gas-phase dissociation InMe(CF3)⁻ → In(CF3) + CH3⁻
functional: ωB97M-V//ωB97X-D3(BJ)
remark: not checked against measurements
energy of dissociation at 0 K: 3.01 eV

gas-phase elimination of an atomic iodine anion from CClBr₂I⁻ to leave CClBr₂
functional: ωB97M-V//ωB97X-D3(BJ)
remark: not checked against measurements
energy of dissociation at 0 K: 0.45 eV

the gas-phase dissociation Ge(allyl)Cl3⁻ → GeCl3 + allyl⁻
functional: ωB97M-V//ωB97X-D3(BJ)
remark: not checked against measurements
energy of dissociation at 0 K: 3.55 eV

bond cleavage in gaseous ZnCl(NiPr₂)⁻ yielding Zn(NiPr₂)⁻ and a neutral Cl atom
functional: ωB97M-V//ωB97X-D3(BJ)
remark: not checked against measurements
energy of dissociation at 0 K: 3.77 eV

the gas-phase dissociation NbO(OH)⁺ → Nb(OH) + O⁺
functional: ωB97M-V//ωB97X-D3(BJ)
remark: not checked against measurements
energy of dissociation at 0 K: 13.87 eV

gas-phase dissociation GeEt2Cl2⁺ → GeEtCl2⁺ + C2H5
functional: ωB97M-V//ωB97X-D3(BJ)
remark: not checked against measurements
energy of dissociation at 0 K: 1.29 eV

fragmentation pathway [FSO₃H]⁺ → HOSFO + [O]⁺ (gas phase), parent molecule: fluorosulfonic acid
functional: ωB97M-V//ωB97X-D3(BJ)
remark: not checked against measurements
energy of dissociation at 0 K: 5.97 eV

the gas-phase dissociation TeCl(SMe)⁻ → Te(SMe) + Cl⁻
functional: ωB97M-V//ωB97X-D3(BJ)
remark: not checked against measurements
energy of dissociation at 0 K: 0.83 eV

gas-phase dissociation HfCl2(OMe)2⁺ → HfCl(OMe)2⁺ + Cl
functional: ωB97M-V//ωB97X-D3(BJ)
remark: not checked against measurements
energy of dissociation at 0 K: 1.78 eV

dissociation of gas-phase ScCl₃(OH₂)⁺ into ScCl₂(OH₂)⁺ and Cl
functional: ωB97M-V//ωB97X-D3(BJ)
remark: not checked against measurements
energy of dissociation at 0 K: 1.28 eV

the gas-phase dissociation Mo(O2CH)2⁺ → Mo(O2CH) + O2CH⁺ (rearranged)
functional: ωB97M-V//ωB97X-D3(BJ)
remark: not checked against measurements
energy of dissociation at 0 K: 5.01 eV

gas-phase dissociation Nb(NMe2)4⁺ → Nb(NMe2)3⁺ + NMe2
functional: ωB97M-V//ωB97X-D3(BJ)
remark: not checked against measurements
energy of dissociation at 0 K: 3.70 eV

gas-phase dissociation Mo(cod)(CO)3⁺ → Mo(cod)(CO)2 + CO⁺, cod: 1,5-cyclooctadiene
functional: ωB97M-V//ωB97X-D3(BJ)
remark: not checked against measurements; far from the other functionals
energy of dissociation at 0 K: 9.44 eV

gas-phase dissociation GeF(dmamp)⁺ → Ge(dmamp) + F⁺, dmamp: 1-dimethylamino-2-methyl-2-propoxo
functional: ωB97M-V//ωB97X-D3(BJ)
remark: not checked against measurements
energy of dissociation at 0 K: 15.07 eV

dissociation of gas-phase TeBr(NH₂)⁺ into Te(NH₂)⁺ and Br
functional: ωB97M-V//ωB97X-D3(BJ)
remark: not checked against measurements; a ground state's spin is unsure
energy of dissociation at 0 K: 2.08 eV

the gas-phase dissociation MoCp(CO)2⁻ → MoCp(CO)⁻ + CO
functional: ωB97M-V//ωB97X-D3(BJ)
remark: not checked against measurements; a ground state's spin is unsure
energy of dissociation at 0 K: 2.62 eV

the gas-phase dissociation MoSCl2⁺ → MoCl2 + S⁺
functional: ωB97M-V//ωB97X-D3(BJ)
remark: not checked against measurements
energy of dissociation at 0 K: 5.97 eV

gas-phase elimination of an atomic oxygen anion from SbOF₃⁻ to leave SbF₃
functional: ωB97M-V//ωB97X-D3(BJ)
remark: not checked against measurements; unsure, as CCSD(T) disagrees
energy of dissociation at 0 K: 3.24 eV

gas-phase elimination of an atomic iodine anion from GaHI⁻ to leave GaH
functional: ωB97M-V//ωB97X-D3(BJ)
remark: not checked against measurements
energy of dissociation at 0 K: 0.87 eV

bond cleavage in gaseous AsF₃⁻ yielding AsF₂⁻ and a neutral F atom
functional: ωB97M-V//ωB97X-D3(BJ)
remark: not checked against measurements
energy of dissociation at 0 K: 4.45 eV

the gas-phase dissociation AlMe2(OiPr)⁺ → AlMe2 + OiPr⁺ (rearranged)
functional: ωB97M-V//ωB97X-D3(BJ)
remark: not checked against measurements
energy of dissociation at 0 K: 1.74 eV

gas-phase dissociation MnCp(OH)⁻ → Mn(OH)⁻ + Cp
functional: ωB97M-V//ωB97X-D3(BJ)
remark: not checked against measurements
energy of dissociation at 0 K: 2.63 eV

dissociation of gas-phase BiI₂⁺ into BiI⁺ and I
functional: ωB97M-V//ωB97X-D3(BJ)
remark: not checked against measurements
energy of dissociation at 0 K: 1.62 eV

the gas-phase dissociation BHMe2⁺ → BMe2⁺ + H
functional: ωB97M-V//ωB97X-D3(BJ)
remark: not checked against measurements
energy of dissociation at 0 K: 0.15 eV

the gas-phase dissociation SnFCl2⁻ → SnCl2 + F⁻
functional: ωB97M-V//ωB97X-D3(BJ)
remark: not checked against measurements
energy of dissociation at 0 K: 3.65 eV

the gas-phase dissociation Co(MeCp)2⁺ → Co(MeCp) + MeCp⁺
functional: ωB97M-V//ωB97X-D3(BJ)
remark: not checked against measurements; the double hybrid and the other functionals disagree; a ground state's spin is unsure
energy of dissociation at 0 K: 6.26 eV

gas-phase dissociation Hf(NMe2)(OMe)⁻ → Hf(OMe) + NMe2⁻
functional: ωB97M-V//ωB97X-D3(BJ)
remark: not checked against measurements; more diffuse functions might bind the anion more
energy of dissociation at 0 K: 3.37 eV

gas-phase dissociation HfMe(OMe)⁻ → HfMe⁻ + OCH3
functional: ωB97M-V//ωB97X-D3(BJ)
remark: not checked against measurements
energy of dissociation at 0 K: 5.36 eV

gas-phase dissociation WCp(CO)(NO)⁺ → WCp(NO)⁺ + CO
functional: ωB97M-V//ωB97X-D3(BJ)
remark: not checked against measurements; far from the other functionals; the double hybrid and the other functionals disagree; spin-contaminated
energy of dissociation at 0 K: 1.83 eV

gas-phase elimination of an atomic bromine anion from TaClBr₄⁻ to leave TaClBr₃
functional: ωB97M-V//ωB97X-D3(BJ)
remark: not checked against measurements
energy of dissociation at 0 K: 2.39 eV

fragmentation pathway [CF₃NO]⁺ → CF₃N + [O]⁺ (gas phase), parent molecule: trifluoronitrosomethane
functional: ωB97M-V//ωB97X-D3(BJ)
remark: not checked against measurements
energy of dissociation at 0 K: 8.98 eV

gas-phase dissociation BMeF2⁺ → BMeF + F⁺
functional: ωB97M-V//ωB97X-D3(BJ)
remark: not checked against measurements; a structure keeps a stray imaginary mode
energy of dissociation at 0 K: 13.13 eV